[HSE] SiTe (Cmc2₁): hole Fermi surface complexity factor (HSE06) = 2.9, minimum effective mass of holes over all directions at the HSE06 level = 0.31 mₑ, m_h* in the heaviest direction (HSE06) = 2.16 mₑ, HSE06 minimum direct VB1–VB2 splitting near the VBM = 0.44 eV, assured hole Fermi surface complexity factor (HSE06) = 2.8, assured m*_DOS,h (HSE06) = 1.24 mₑ
[HSE] GeSi₂As₃ (P6₃/mcm): hole Fermi surface complexity factor (HSE06) = 1.7, minimum effective mass of holes over all directions at the HSE06 level = 0.11 mₑ, m_h* in the heaviest direction (HSE06) = 0.73 mₑ, HSE06 minimum direct VB1–VB2 splitting near the VBM = 1.07 eV, assured hole Fermi surface complexity factor (HSE06) = 1.7, assured m*_DOS,h (HSE06) = 0.37 mₑ
[HSE] In2WN4 (Fd-3m): hole Fermi surface complexity factor (HSE06) = 1.7, minimum effective mass of holes over all directions at the HSE06 level = 0.73 mₑ, m_h* in the heaviest direction (HSE06) = 0.73 mₑ, HSE06 minimum direct VB1–VB2 splitting near the VBM = 0.02 eV, assured hole Fermi surface complexity factor (HSE06) = 1.7, assured m*_DOS,h (HSE06) = 1.03 mₑ
[HSE] Sr₄As₂O (I4/mmm): hole Fermi surface complexity factor (HSE06) = 2.1, minimum effective mass of holes over all directions at the HSE06 level = 0.66 mₑ, m_h* in the heaviest direction (HSE06) = 1.47 mₑ, HSE06 minimum direct VB1–VB2 splitting near the VBM = 0.00 eV, assured hole Fermi surface complexity factor (HSE06) = 2.1, assured m*_DOS,h (HSE06) = 1.31 mₑ
[HSE] chlorargyrite (AgCl): hole Fermi surface complexity factor (HSE06) = 10.7, minimum effective mass of holes over all directions at the HSE06 level = 0.82 mₑ, m_h* in the heaviest direction (HSE06) = 0.82 mₑ, HSE06 minimum direct VB1–VB2 splitting near the VBM = 0.03 eV, assured hole Fermi surface complexity factor (HSE06) = 10.7, assured m*_DOS,h (HSE06) = 3.99 mₑ
[HSE] VSbO4 (I41/a): hole Fermi surface complexity factor (HSE06) = 5.1, minimum effective mass of holes over all directions at the HSE06 level = 0.78 mₑ, m_h* in the heaviest direction (HSE06) = 1.48 mₑ, HSE06 minimum direct VB1–VB2 splitting near the VBM = 0.67 eV, assured hole Fermi surface complexity factor (HSE06) = 5.1, assured m*_DOS,h (HSE06) = 2.74 mₑ
[HSE] TlPbF₃ (Pnma), carriers: both: hole Fermi surface complexity factor (HSE06) = 1.0, assured hole Fermi surface complexity factor (HSE06) = 1.0, HSE06 minimum direct VB1–VB2 splitting near the VBM = 0.72 eV, HSE06 DOS effective mass m*_d (electron or hole, whichever is larger) = 1.14 mₑ
[HSE] β-SiC: hole Fermi surface complexity factor (HSE06) = 8.5, minimum effective mass of holes over all directions at the HSE06 level = 0.68 mₑ, m_h* in the heaviest direction (HSE06) = 0.68 mₑ, HSE06 minimum direct VB1–VB2 splitting near the VBM = 0.00 eV, assured hole Fermi surface complexity factor (HSE06) = 8.5, assured m*_DOS,h (HSE06) = 2.84 mₑ
[HSE] Mg2HgTe3 (P3m1), carriers: both: hole Fermi surface complexity factor (HSE06) = 2.5, assured hole Fermi surface complexity factor (HSE06) = 2.5, HSE06 minimum direct VB1–VB2 splitting near the VBM = 0.17 eV, HSE06 max(⟨m_e*⟩, ⟨m_h*⟩) = 0.30 mₑ
[HSE] WMoS₄ (P6̄m2): hole Fermi surface complexity factor (HSE06) = 1.0, minimum effective mass of holes over all directions at the HSE06 level = 0.61 mₑ, m_h* in the heaviest direction (HSE06) = 0.84 mₑ, HSE06 minimum direct VB1–VB2 splitting near the VBM = 0.67 eV, assured hole Fermi surface complexity factor (HSE06) = 1.0, assured m*_DOS,h (HSE06) = 0.67 mₑ
[HSE] HgZnBe2Te4 (I-4): hole Fermi surface complexity factor (HSE06) = 0.9, minimum effective mass of holes over all directions at the HSE06 level = 0.43 mₑ, m_h* in the heaviest direction (HSE06) = 0.46 mₑ, HSE06 minimum direct VB1–VB2 splitting near the VBM = 0.04 eV, assured hole Fermi surface complexity factor (HSE06) = 0.9, assured m*_DOS,h (HSE06) = 0.42 mₑ
[HSE] Pb₂Dy₂O₇ (Fd3̄m) (remark: without spin-orbit coupling): hole Fermi surface complexity factor (HSE06) = 4.0, minimum effective mass of holes over all directions at the HSE06 level = 2.22 mₑ, m_h* in the heaviest direction (HSE06) = 2.22 mₑ, HSE06 minimum direct VB1–VB2 splitting near the VBM = 0.00 eV, assured hole Fermi surface complexity factor (HSE06) = 4.0, assured m*_DOS,h (HSE06) = 5.55 mₑ